DFT results

formula  symmetry  theory  transverse sound velocity vt of the polycrystalline aggregate [km/s]  Debye temperature ΘD from the average sound velocity [K]
AlB2P2As  I-4m2  DFT (PBEsol)  5.066  676.8
FeCo2Ni5  Cmmm  PET-OMat-S (machine-learned potential)  3.185  477.0